{"compound": "hydroxylated monoclinic HfO2(-111) surface (2.3 terminal OH/nm², 2.3 bridging OH/nm²)", "system": "surface Hf atom (bonded to 6 O, and to N of the adsorbate; 1.6 Å below the adsorbate-free surface's top heavy atom) beside intact adsorbed pyridine, coverage 0.76 per nm²", "method": "HSE06 ΔSCF on r2SCAN+rVV10 geometries", "remark": "its lab check passed, but had no case like this; its calibration, in a metal, may not carry over; less sure for a transition metal in a compound", "Hf 4f7/2 binding energy (referenced to the vacuum level of the adsorbate-free surface, calibrated to one measured line) [eV]": 21.53}